Calculations on triclinic K3NS2O6·H2O [P-1, triclinic] with r²SCAN shifted to the HSE06 gap yield a n∞ of 1.56, a high-frequency dielectric constant ε∞ of 2.42, a refractive index n (λ = 589 nm) of 1.57, a long-wavelength birefringence of 0.023, a Δn at 589 nm of 0.025 and an Abbe number (νd) of 75.
With r²SCAN+rVV10 shifted to the HSE06 gap, we obtain for orthorhombic Li4Ra3As4 [Immm, orthorhombic] a n∞ of 2.89, a high-frequency dielectric constant ε∞ of 8.33, a refractive index n (λ = 589 nm) of 3.26, a long-wavelength birefringence of 0.129, a Δn at 589 nm of 0.070 and a threshold energy for direct absorption of 1 per micrometer of 1.60 eV.
Calculations on monoclinic Na2TlMnO4 [P2/m, monoclinic] with r²SCAN+U shifted to the HSE06 gap yield a n∞ of 2.07, a high-frequency dielectric constant ε∞ of 4.27, a refractive index n (λ = 589 nm) of 2.16, a long-wavelength birefringence of 0.286, a Δn at 589 nm of 0.318 and a threshold energy for direct absorption of 1 per micrometer of 3.05 eV.
With r²SCAN shifted to the HSE06 gap, we obtain for cubic Cs2BiPuO6 [Fm-3m, cubic] a n∞ of 2.57, a high-frequency dielectric constant ε∞ of 6.61, a refractive index n (λ = 589 nm) of 2.91, a threshold energy for direct absorption of 1 per micrometer of 2.54 eV, a theoretical absorption threshold measured from the band-gap energy of 0.23 eV and a threshold energy for direct absorption of 10 per micrometer of 2.84 eV.
With r²SCAN+rVV10 shifted to the HSE06 gap, we obtain for orthorhombic Cs8Sb2Te [Immm, orthorhombic] a n∞ of 2.43, a high-frequency dielectric constant ε∞ of 5.93, a refractive index n (λ = 589 nm) of 3.13, a long-wavelength birefringence of 0.050, a Δn at 589 nm of 0.682 and a threshold energy for direct absorption of 1 per micrometer of 1.57 eV.
Calculations on tetragonal AgCu2NbSe4 [P-42m, tetragonal] with r²SCAN+rVV10 shifted to the HSE06 gap yield a n∞ of 2.65, a high-frequency dielectric constant ε∞ of 7.03, a refractive index n (λ = 589 nm) of 2.93, a long-wavelength birefringence of 0.117, a Δn at 589 nm of 0.186 and a threshold energy for direct absorption of 1 per micrometer of 2.76 eV.
With r²SCAN shifted to the HSE06 gap, we obtain for orthorhombic barium aluminate [P2_12_12_1, orthorhombic] a n∞ of 1.66, a high-frequency dielectric constant ε∞ of 2.76, a refractive index n (λ = 589 nm) of 1.68, a long-wavelength birefringence of 0.002, a Δn at 589 nm of 0.003 and an Abbe number (νd) of 58. Experiment gives BaAl2O4 (P63) a refractive index of 1.683 (at 589 nm).
Calculations on orthorhombic Ba2Sr2Y2Cu6O13 [Fmm2, orthorhombic] with r²SCAN shifted to the HSE06 gap yield a n∞ of 2.45, a high-frequency dielectric constant ε∞ of 5.98, a refractive index n (λ = 589 nm) of 2.85, a long-wavelength birefringence of 0.659, a Δn at 589 nm of 1.146 and a threshold energy for direct absorption of 1 per micrometer of 2.30 eV.